First-principles data

Q: What does r²SCAN+rVV10 give for antiperovskite Ba3SnO?
A: The mean specific surface energy of the Wulff polyhedron is 0.67 J/m2, the flatness of the Wulff polyhedron is 1, the Wulff shape elongation is 1, the sphericity of the Wulff shape is 0.95 and the E_f of a 5 nm nanoparticle is -1.504 eV atom⁻¹.

Q: What does r²SCAN+rVV10 give for a Cu interstitial in defect chalcopyrite cadmium indium telluride (remark: sensitive to the k-mesh, may include the filling of a band)?
A: The binding energy of a single interstitial Cu atom is -1.07 eV.

Task: estimate the r²SCAN result for Ni3RhTe8 (space group #148) (remark: the magnetic order is undecided).
Answer: largest site-resolved magnetic moment 0.81 μB, μ0M 0.04 T, spin polarization ratio at the Fermi energy (absolute value) 50 % and energy of the lowest non-ferromagnetic order relative to the ferromagnetic state -38 meV per magnetic atom

Q: What does r²SCAN+rVV10 give for B2TeF6 (space group #5)?
A: The V/N is 15.4 Å³/atom.

Task: estimate the r²SCAN+rVV10 result for the (105) facet of HfTe (space group #109).
Answer: surface energy 1.34 J/m2

Q: What does r²SCAN+rVV10 give for the (111) facet of magnesium fluoride (MgF2) (space group #227) (remark: may be polar)?
A: The surface energy is 0.80 J/m2.

Q: What does r²SCAN give for the (210) facet of TaPtSi (space group #62)?
A: The workfunction is 4.69 eV.

Task: estimate the r²SCAN result for MnCoPt2 (space group #10).
Answer: incompressibility 190 GPa

Task: estimate the HSE06 result for calcium peroxide (CaO2) (space group #205).
Answer: theoretical smallest valence-to-conduction band separation at the same k-point 5.74 eV

Q: What does r²SCAN+U give for the (100) facet of zinc cobaltite (ZnCo2O4) (space group #227) (on: anion)?
A: The E_ads(H) on an anion is -2.08 eV.

Q: What does HSE06 give for PtRhTe3 (space group #186)?
A: The theoretical electronic band gap is 0.00 eV.

Q: What does HSE06 give for BiAlO4 (space group #109)?
A: The theoretical electronic band gap is 1.32 eV.

Q: What does the study of a defect (r²SCAN, against HSE06's band edges) give for C incorporated on the N sublattice in wurtzite-derived zinc silicon nitride?
A: The defect formation energy E_f (EF at midgap, most favorable chemical potentials) is 2.01 eV.

Task: estimate the r²SCAN result for Ac3Cu4Ge4 (space group #71).
Answer: mass density 8.50 g cm⁻³, formation energy with respect to competing phases 0 meV per atom, atomization energy per atom 4.40 eV atom⁻¹ and density of states at the Fermi energy 0.37 per eV per atom

Q: What does r²SCAN give for YAl3Se6 (space group #163)?
A: The V/N is 36.5 Å³/atom.

Q: What does the study of a defect in HSE06 (on r²SCAN's structures) give for a H interstitial in Ca3HfSnO7 (space group #9)?
A: The interstitial H donor level below the CBM (HSE06) is 0.79 eV, the defect acceptor ionization energy EA − EV calculated with HSE06 is 4.28 eV and the HSE06-calculated depth ΔE of the deepest defect level from the closer of Ec and Ev is 0.79 eV.

Q: What does r²SCAN+rVV10 give for Ta2SbSe2 (space group #11)?
A: The mass density is 10.05 g cm⁻³, the formation energy with respect to competing phases is 18 meV per atom, the atomization energy per atom is 5.62 eV atom⁻¹ and the density of states at the Fermi energy is 0.30 per eV per atom.

Task: estimate the r²SCAN+rVV10 result for BaAuSb (space group #194).
Answer: ΔHf -1.06 eV atom⁻¹

Task: estimate the r²SCAN+rVV10 result for indium(III) phosphide (InP).
Answer: theoretical electronic band gap 1.05 eV
Measurements on it find a band gap of 1.35 eV (cubic (-43m)).

Task: estimate the r²SCAN+rVV10 result for CsLiBeGeP4 (space group I-4).
Answer: V/N 22.7 Å³/atom

Q: What does r²SCAN give for SrCdO2 (space group #166)?
A: The net magnetization is 0.00 μ_B/atom.

Task: estimate the r²SCAN result for Co12Pt17 (space group I-43m).
Answer: net magnetization 1.10 μ_B/atom

Task: estimate the r²SCAN result for a neutral O vacancy in Ba2HfTaO6 (space group P-3m1).
Answer: change in total supercell magnetisation on introducing a vacancy 0.00 μB

Task: estimate the r²SCAN result for the (101) facet of TiSn3 (space group #136).
Answer: ΔE_ads of undissociated NH3 at the r²SCAN level -1.19 eV